Simulation summary

When InGaS₂ [#140] is calculated with r2SCAN+rVV10, the density is 4.54 g/cm3 and the atomization energy per atom is 3.42 eV per atom. When Mn₂VF₆ [#149] is calculated with r2SCAN+U, the E_f is -2.9 eV per atom. When HfNBr [Pmmn] is calculated with r2SCAN+D4, the density is 7.05 g/cm3 and the E_hull (compound itself excluded from the hull) is 11 meV per atom. When Ni₃Bi₂S₂ [#25] is calculated with r2SCAN+rVV10, the density is 8.43 g/cm3, the atomization energy per atom is 3.95 eV per atom and the electronic density of states at the Fermi level N(E_F) is 0.523 per eV per atom. As measured, Ni3Bi2S2 (parkerite, Pmc21) has a density of 8.4 g/cm³.